{"formula": "Sc5MnRh6", "sg": "Immm", "xc": "r2SCAN with spin–orbit coupling", "orbital moments (spins along a, Mn) [μB]": 0.012, "orbital moments (spins along c, Mn) [μB]": 0.013}
{"formula": "hexagonal TiV2", "sg": "P63/mmc, no. 194", "xc": "r2SCAN with spin–orbit coupling", "orbital moments (spins along c, Ti) [μB]": -0.008}
{"formula": "orthorhombic BaMgMnTe3", "sg": "Cmcm, no. 63", "xc": "r2SCAN with spin–orbit coupling", "orbital moments (spins along [1 −0.01 0], Mn) [μB]": 0.036, "orbital moments (spins along [0.11 1 0], Mn) [μB]": 0.034}
{"formula": "Ti6MnGe2", "sg": "P-62m", "xc": "r2SCAN with spin–orbit coupling", "orbital moments (spins along c, Mn) [μB]": 0.003, "orbital moments (spins along a, Mn) [μB]": 0.001}
{"formula": "WFe5Pt6", "sg": "Cmmm", "xc": "r2SCAN with spin–orbit coupling", "orbital moments (spins along a, W) [μB]": -0.045, "orbital moments (spins along c, W) [μB]": 0.004}
{"formula": "tetragonal Fe2CoPdN", "sg": "P4/mmm, no. 123", "xc": "r2SCAN with spin–orbit coupling", "orbital moments (spins along a, Pd) [μB]": 0.048}
{"formula": "tetragonal V2MnFeIr2Al2", "sg": "P-4m2, no. 115", "xc": "r2SCAN with spin–orbit coupling", "orbital moments (spins along c, Fe) [μB]": 0.016, "orbital moments (spins along a, Fe) [μB]": 0.020}
{"formula": "monoclinic NiRh3Pt", "sg": "C2/m, no. 12", "xc": "r2SCAN with spin–orbit coupling", "orbital moments (spins along [1 0 0.71], Ni) [μB]": 0.050, "orbital moments (spins along [1 0 0.71], Pt) [μB]": 0.054, "orbital moments (spins along b, Pt) [μB]": 0.039}